| compound | system | method | remark | charge state stable throughout the band gap of amorphous InGa3Zn2O8 [e] |
|---|---|---|---|---|
| In on Al's site near the interface of amorphous Al2O3 on amorphous InGa3Zn2O8 | 4.8 Å into the amorphous Al2O3 from interface 2, at a site bonded to 5 O | HSE06 | one site in one model; shallow levels aren't counted | 0.00 |